Computed values

Ru4IrRh3Co6 in Pm | r²SCAN (remark: doubtful: it includes the strain energy of another functional's geometry) | mixing energy relative to Ru₂Rh₂Co₃ and Ru₂Ir₂Co₃ in the R3m structure: -3.159 meV per atom